Calculated properties

crystal, space group, case, method, remark, result
monoclinic HfSn3S8, "Pm, no. 6", "substitutional Nb impurity at the Sn site (site 2 of 3), 1-in-6 replacement", r²SCAN+D3(BJ), doubtful, total magnetization of the cell 0.333 μB; maximum spin magnetic moment on a single atom 0.195 μB
orthorhombic MgGeN2, Pna21, "W substituting for Mg, 1 in 8", vdW-DF-C09, -, total magnetization of the cell 2 μB
CuC2NH2Br, -, "substitutional Te impurity at the Br site in a sheet, x_Te = 16.7%", r2SCAN, -, total magnetization of the cell 1 μB; maximum spin magnetic moment on a single atom 0.228 μB
trigonal KNaOsCl6, "P312, no. 149", "substitutional Zn impurity at the Na site, 1-in-6 replacement", BEEF-vdW, -, total magnetization of the cell 11 μB; maximum spin magnetic moment on a single atom 1.452 μB
orthorhombic Mg3Cd4ZnO8, "Pmm2, no. 25", "neutral vacant Mg site (site 2 of 2), supercell of 32 atoms", r²SCAN+D3(BJ)-ATM, -, total magnetization of the cell 1.996 μB; maximum spin magnetic moment on a single atom 0.229 μB
rhombohedral Ga3Al5P7As, "R3m, no. 160", "neutral native Ga interstitial, supercell of 48 atoms", HSE06, doubtful, total magnetization of the cell 0.999 μB
rhombohedral Mn4GeS8, "R-3m, no. 166", "neutral vacant S site (3-fold site), supercell of 26 atoms", HSE06, -, total magnetization of the cell 30.07 μB; maximum spin magnetic moment on a single atom 4.365 μB
PtS, P42/mmc, "Ag substituting for Pt, 1 in 16", HSE06, doubtful, total magnetization of the cell 0.999 μB
orthorhombic La3ScO6, "Amm2, no. 38", "neutral vacant La site (site 2 of 2), supercell of 30 atoms", r²SCAN+D3(BJ)-ATM, doubtful, total magnetization of the cell 3 μB
tetragonal Ca2GeSiN4, "I-4, no. 82", "substitutional Ga impurity at the Si site, 1-in-4 replacement", PBEsol, "doubtful: the moment doesn't fit the electron count, so bands are partly filled on this k-mesh", total magnetization of the cell 0.851 μB; maximum spin magnetic moment on a single atom 0.096 μB
orthorhombic Na2ZnSn2S6, "Fdd2, no. 43", "substitutional In impurity at the Sn site, 1-in-8 replacement", vdW-DF2, -, total magnetization of the cell 0.996 μB; maximum spin magnetic moment on a single atom 0.363 μB
orthorhombic Li2CdGeO4, "Pmn2_1, no. 31", "substitutional Bi impurity at the Ge site, 1-in-4 replacement", BLYP, -, total magnetization of the cell 1 μB; maximum spin magnetic moment on a single atom 0.193 μB
B20 CoSi, -, "substitutional Ag impurity at the Si site, 1-in-16 replacement", GAM, "doubtful: the moment doesn't fit the electron count, so bands are partly filled on this k-mesh", total magnetization of the cell 2.262 μB; maximum spin magnetic moment on a single atom 0.306 μB
monoclinic Li2Ti3O7, "P2_1/m, no. 11", "substitutional Ta impurity at the Ti site (site 3 of 3), 1-in-12 replacement", PBEsol, doubtful, total magnetization of the cell 0.333 μB; maximum spin magnetic moment on a single atom 0.048 μB
monoclinic ScInGaN3, "C2/m, no. 12", "neutral vacant Sc site, supercell of 24 atoms", PBEsol, doubtful, total magnetization of the cell 0.089 μB; maximum spin magnetic moment on a single atom 0.018 μB
monoclinic SrZnC2N4, "P2_1/m, no. 11", "neutral vacant Zn site, supercell of 32 atoms", PBEsol, "doubtful: the moment doesn't fit the electron count, so bands are partly filled on this k-mesh", total magnetization of the cell 0.637 μB; maximum spin magnetic moment on a single atom 0.069 μB
rhombohedral MgLa2VO6, "R-3, no. 148", "neutral vacant O site, supercell of 30 atoms", r2SCAN, -, total magnetization of the cell 5 μB; maximum spin magnetic moment on a single atom 1.441 μB
rhombohedral HgMnO3, "R-3, no. 148", "neutral H at an interstitial site, supercell of 30 atoms", PBEsol, -, total magnetization of the cell 0.969 μB; maximum spin magnetic moment on a single atom 2.960 μB
zinc-blende ZnS, -, "substitutional Co impurity at the Zn site, x_Co = 12.5%", vdW-DF-C09, -, total magnetization of the cell 3 μB; maximum spin magnetic moment on a single atom 2.321 μB
MgSn3O4, -, "neutral Sn vacancy (site 1 of 2) in a sheet, 32-atom cell", SCAN+rVV10, -, total magnetization of the cell 2 μB; maximum spin magnetic moment on a single atom 0.267 μB
monoclinic TlBC4N4, "C2/c, no. 15", "substitutional P impurity at the C site, 1-in-16 replacement", optB88-vdW, -, total magnetization of the cell 1 μB; maximum spin magnetic moment on a single atom 0.351 μB
Lu2FeS4, Fd-3m, "Br substituting for S, 1 in 16", r2SCAN, -, total magnetization of the cell 15.01 μB
rhombohedral Cs2Cu3HfF12, "R-3m, no. 166", "neutral native F interstitial, supercell of 36 atoms", r2SCAN, not the ground state, total magnetization of the cell 7 μB; maximum spin magnetic moment on a single atom 0.996 μB
orthorhombic Cd7ZnS8, "Imm2, no. 44", "neutral vacant Cd site (site 2 of 4), supercell of 32 atoms", WC, "doubtful: the moment doesn't fit the electron count, so bands are partly filled on this k-mesh", total magnetization of the cell 1.125 μB; maximum spin magnetic moment on a single atom 0.148 μB